Computed values

r²SCAN+rVV10 predicts that antiperovskite Mn3InN in Pm-3m has a magnetovolume expansion of 21.96 % and a magnetic deformation ΣM of 4.09 %. r²SCAN+rVV10 predicts that Mn₅Ge₃ in P6₃/mcm, No. 193 has a magnetovolume expansion of 16.64 % and a magnetic deformation ΣM of 3.28 %. r²SCAN predicts that Mn₈Ge in Fmmm, No. 69 has a magnetovolume expansion of 37.30 % and a magnetic deformation ΣM of 7.66 %.